Q: What does DFT-r2SCAN give for Ru [Fm-3m] (in uniaxial strain normal to (111), lateral lattice held) (remark: run without spin, though a magnetic state lies lower at the highest stress; past the first instability in r2SCAN)?
A: The strain energy (at 6% tensile strain) is 86.8 meV/atom, the strain energy (at 9% tensile strain) is 180.5 meV/atom, the strain energy (at 12% tensile strain) is 295.7 meV/atom, the strain energy (at 15% tensile strain) is 424.5 meV/atom, the strain energy (at 18% tensile strain) is 560.5 meV/atom and the strain energy (at 21% tensile strain) is 698.5 meV/atom.

Task: estimate the DFT-r2SCAN result for GaN [F-43m] (in tension along [110], other stresses relaxed).
Answer: strain energy (at 1% tensile strain) 1.0 meV/atom, strain energy (at 2.5% tensile strain) 6.3 meV/atom, strain energy (at 5% tensile strain) 23.7 meV/atom, strain energy (at 7.5% tensile strain) 50.7 meV/atom, strain energy (at 10% tensile strain) 85.6 meV/atom and strain energy (at 12.5% tensile strain) 126.7 meV/atom

Q: What does DFT-r2SCAN give for the zinc telluride ZnTe [F-43m] (stretched along [100], otherwise unconstrained) (remark: past the first instability in r2SCAN)?
A: The strain energy (at 45% tensile strain) is 755.2 meV/atom and the strain energy (at 47.5% tensile strain) is 815.8 meV/atom.

Q: What does DFT-r2SCAN give for the barium fluoride BaF2 [Fm-3m] (CaF2-type, under pure shear stress on (001) along [110]) (remark: past the first instability in r2SCAN)?
A: The strain energy (at 24.5% shear strain) is 88.6 meV/atom, the strain energy (at 28% shear strain) is 111.5 meV/atom and the strain energy (at 31.5% shear strain) is 134.3 meV/atom.